First-principles data

| Compound | Space group | System | Functional | Remark | ΔE without ZPE vs. the lowest-energy r2SCAN site (Cl next to 6 Mo and 7 N, host N off-lattice) [eV] |
|---|---|---|---|---|---|
| MoN | Pnma | interstitial Cl, another low site, Cl takes a site of N and pushes that atom out, Cl next to 6 Mo and 8 N, host N displaced off the lattice sites, 0.10 Å from the nearest ideal N site | RPBE on rescaled r2SCAN geometries | not checked against measurements; the small cell strains the interstitial, raising its energy | 0.36 |